{"compound": "HfNi2Si2", "space_group": "I4/mmm", "system": "Sb substituting for Si, 1 in 10", "method": "GGA-PBEsol", "energy of substitution [eV]": 1.97}
{"compound": "antimony arsenide", "space_group": "No. 160", "method": "GGA-PBE", "mixing energy relative to Sb and As in the R-3m structure [meV/atom]": -11.17}
{"compound": "Rb2KScH6(110)", "space_group": "No. 225", "system": "9.7 Å slab", "method": "GGA-PBE", "E_vac − E_CBM [eV]": 2.04}
{"compound": "PdAu", "system": "(11-20) slab, about 8 Å thick, with copper in place of the outermost gold", "method": "GGA-PBEsol", "electronic density of states near the Fermi level (within about 0.2 eV) [states/eV per atom]": 0.870}
{"compound": "Ba3Si4", "space_group": "No. 136", "system": "neutral interstitial Ba (Ba_i), 28-atom supercell, Ba-rich conditions", "method": "GGA-PBEsol", "remark": "doubtful", "formation energy [eV]": 1.59}
{"compound": "sinoite (disilicon dinitride oxide)", "system": "Cl incorporated on the O sublattice (ClO), 1-in-6 replacement", "method": "HSE06@PBE", "computed width of the largest electronic gap close to EF [eV]": 4.374, "computed HOMO-LUMO gap [eV]": 1.087, "net spin magnetic moment per cell [μ_B]": 1, "largest local magnetic moment (spin contribution) [μ_B]": 0.166}
{"compound": "In3Ga2P3As2", "space_group": "No. 160", "method": "PET-OMat-S (machine-learned potential)", "elastic stiffness c44 [GPa]": 29.02, "polycrystalline Poisson's ratio ν (Hill average)": 0.264, "HV (empirical estimate) [GPa]": 4.923, "polycrystalline longitudinal sound velocity [km/s]": 4.629, "S-wave velocity of the polycrystalline material [km/s]": 2.620, "ΘD (elastic) [K]": 295.1}
{"compound": "SnSSe", "space_group": "No. 8", "system": "nanosheet, 2-layer", "method": "LDA", "computed lowest direct bandgap [eV]": 0.769}
{"compound": "Li2TaNbO6", "space_group": "No. 146", "system": "Ti incorporated on the Ta sublattice (TiTa), 1-in-4 replacement", "method": "GGA-PBE", "cell parameter a [Å]": 5.179, "c-axis length [Å]": 13.95, "average nearest-neighbor distance at the 6-coordinate dopant site [Å]": 1.998, "relative change in mean atomic volume [%]": -0.402}
{"compound": "InW3", "space_group": "No. 225", "method": "GGA-PBEsol", "electronic density of states near the Fermi level (within about 0.4 eV) [states/eV per atom]": 0.828}
{"compound": "GaN", "system": "sheet", "method": "r²SCAN", "VBM depth below vacuum [eV]": 5.53}
{"compound": "GaY2N3", "space_group": "P3m1", "system": "neutral Y-on-Ga antisite (site 2 of 2), 36-atom cell", "method": "GGA-PBEsol", "average outward breathing displacement of the defect's nearest neighbours [Å]": 0.217, "maximum host-atom displacement Δr_max [Å]": 0.278}